First-principles data

BaMo3Te3 (P63/m) | optB86b-vdW (remark: doubtful: it includes the strain energy of another functional's geometry) | formation energy: -0.61 eV/atom
Mn2Fe5Co (I4mm), (100) facet, 3.9 Å thick film | HSE06 (remark: doubtful) | work function: 4.57 eV
Ca3Pt7Cu2 (C2/m), neutral copper antisite on the calcium site (16-fold site), 36-atom host supercell | HSE06 | density of states within about 0.4 eV of the Fermi level: 0.406 states/eV per atom
CuRhSnSe4 (Imma), cadmium at the rhodium position, site fraction 1/4 | TPSSh | calculated widest gap near the Fermi level: 0.476 eV | calculated gap between filled and empty levels: 0.000 eV
ZnIn2SiO6 (R-3), Cd substituting for Zn, 1 in 4 | OFR2 (remark: doubtful: it includes the strain energy of another functional's geometry) | substitution energy: 0.99 eV
W2Mo (Cmcm), (001) surface, 8.9 Å film | LDA (VWN) (remark: doubtful) | density of states within about 0.2 eV of the Fermi level: 0.863 states/eV per atom
dicalcium manganate (Ca2MnO4) (Cmce), neutral manganese vacancy, 28-atom host supercell | r²SCAN (remark: not the ground state) | mean outward shift of the defect site's first shell of neighbours: 0.102 Å | largest shift of a host atom: 0.234 Å
Au4Ag3In2 (C2/m), (001) facet, 8.4 Å thick film | r²SCAN | work function: 4.34 eV
La2YRh4Sb3 (P-4m2) | PBEsol | density of states within about 0.4 eV of the Fermi level: 0.720 states/eV per atom
NbW2Rh3Al6 (Cmmm) | PBEsol | longitudinal speed of sound in a polycrystal: 5.709 km/s | transverse speed of sound in a polycrystal: 2.924 km/s | elastic Debye temperature: 401.1 K
KRhSe2 (P-3m1), (10-10) facet, 9.9 Å thick film | optB88-vdW (remark: doubtful: it includes the strain energy of another functional's geometry) | surface energy: 0.67 J/m2
δ-TiH2 (Fm-3m), (111) surface, 12.6 Å film | r²SCAN | surface energy: 1.35 J/m2
WMoGe2, slab model of the (11-20) surface, approximately 10 Å thick | PBEsol | density of states within about 0.2 eV of the Fermi level: 0.552 states/eV per atom
SrFe2PAs (I4mm), neutral Sr vacancy, 25-atom cell, from the pure elements | r²SCAN | formation energy: 3.10 eV
3R-NbSe2 (R3m), Bi substituting for Se (site 1 of 2), 1 in 32 | HSE06+D3(BJ) (remark: doubtful: the cells may differ in a second way, such as a distortion that only some of them made, so their differences needn't come from the stated change) | substitution energy: 1.11 eV
PdNi7 (Fm-3m), neutral palladium antisite on the nickel site (next to 12 Ni), nickel-rich, 32 atoms/cell | HSE06 (remark: doubtful: it includes the strain energy of another functional's geometry) | formation energy: 1.48 eV
Ga3Al2P4Sb (Cm) | PBEsol | calculated widest gap near the Fermi level: 0.733 eV | calculated gap between filled and empty levels: 0.733 eV
HfTi2Sb, slab model of the (001) surface, approximately 8 Å thick, indexed in the ordered unit cell, with Nb on the outermost Ti sites | r²SCAN | density of states within about 0.2 eV of the Fermi level: 0.915 states/eV per atom
WSiO4 (I4_1md) | PBEsol (remark: doubtful: the cell and its end members may not have kept one structure) | energy of mixing from SiO2 and WO2 in the P42/mnm structure: 196.7 meV/atom
ZrSn2S5Se (Cm), freestanding sheet, 2L | HISS | calculated smallest direct gap: 2.092 eV | hole mass (harmonic mean over directions): 0.315 m_e
MgHg2Te3 (Cc) | HSE06 | calculated smallest direct gap: 0.997 eV | hole mass (harmonic mean over directions): 0.190 m_e
CaCu4Zn4 (I4/m), (101) surface, 11.4 Å film | r²SCAN | density of states within about 0.2 eV of the Fermi level: 0.422 states/eV per atom
Ag2SeO3 (P21/c), Sb substituting for Se, 1 in 8 | DD-r²SCANH | calculated gap between filled and empty levels: 2.315 eV | net spin moment of the cell: 1 μB | largest spin moment on one atom: 0.433 μB
Pt4SSe4Te3 (Cm), neutral selenium vacancy (site 4 of 4), 24-atom host supercell | rVV10 (remark: doubtful: it relaxed to a cell whose proportions differ from the given one's by over 8%) | density of states within about 0.4 eV of the Fermi level: 0.371 states/eV per atom
Mg2GeSiO6 (P2_1/c), (010) facet, 10.1 Å thick film | r²SCAN+rVV10 | calculated smallest direct gap: 3.501 eV
Cu2TiSe3 (Cm) | r²SCAN | calculated band gap: 0.55 eV
PbZnSeTe (P3m1), freestanding sheet, 1-layer-thick film | HSE06+D3 (remark: doubtful) | electron affinity: 4.20 eV
Mn5Al (Cmmm), (100) facet, 5.8 Å thick film | MACE-MPA-0 (machine-learned potential) | surface energy: 2.35 J/m2
SrMo2Si2C (P4/mmm), neutral Si vacancy, 24-atom cell, from the pure elements | PBEsol | formation energy: 2.20 eV
mercury telluride (HgTe) (F-43m), tin at the mercury position, site fraction 1/16 | PBEsol | substitution energy: 0.65 eV
In3BiSe (P2_1/m) | LDA (remark: doubtful: it includes the strain energy of another functional's geometry) | formation energy: -0.14 eV/atom
MgNi5 (Cmmm), (010) facet, 10.7 Å thick film | HSE06 (remark: doubtful: the run may have ended in a false, metastable or unconverged electronic or spin state) | density of states within about 0.2 eV of the Fermi level: 0.185 states/eV per atom | spin polarisation near the Fermi level: 11.42 % | largest spin moment on one atom: 1.010 μB